Computed values

When a randomly mixed alloy of YV0.75Cr0.25O3 in Pnma is calculated with r2SCAN+U, the average V–O nearest-neighbor distance is 2.02 Å and the average Cr–O nearest-neighbor distance is 2.00 Å.
We ran r²SCAN on a random alloy of Cu2MgSiSe0.417S3.583 in Pmn21 and found that its average Cu–Se nearest-neighbor distance is 2.42 Å, its average Cu–S nearest-neighbor distance is 2.30 Å, its average Mg–Se nearest-neighbor distance is 2.56 Å, its average Mg–S nearest-neighbor distance is 2.46 Å, its average Si–Se nearest-neighbor distance is 2.27 Å and its average Si–S nearest-neighbor distance is 2.15 Å.
We ran r²SCAN on a random alloy of Ag0.25Hf0.75 in P63/mmc and found that its average NN distance d(Ag–Ag) is 3.06 Å, its average Ag–Hf nearest-neighbor distance is 3.07 Å and its average NN distance d(Hf–Hf) is 3.11 Å.
When a randomly mixed alloy of Sr0.1Ba0.9WO4 in I41/a is calculated with r²SCAN, the average Sr–O nearest-neighbor distance is 2.66 Å and the average Ba–O nearest-neighbor distance is 2.76 Å.